We ran PBE0-D3(BJ)//ωB97X-D3(BJ) on the gas-phase dissociative ionization e⁻ + ZnMe(NMe2) → ZnMe + NMe2⁺ (rearranged) + 2 e⁻ (remark: not checked against measurements) and found that its thermochemical threshold energy at 0 K is 8.69 eV.
When Tc(Si) in 4H-SiC (4H polytype, charge +1, spin 1, on the quasi-cubic site of Si, about C3v symmetry, nucleus: C with 4 Si at 1.89 to 1.92 Å, 3.08 Å from the atom with the most spin) is calculated with HSE06, the isotropic ¹³C hyperfine coupling a is -1.00 MHz, the axial ¹³C hyperfine coupling b (A∥ = a + 2b) is 0.62 MHz, the net spin on the atom (in its Voronoi cell) is -0.004 electrons and the net p spin on the atom (in its PAW sphere) is -0.003 electrons.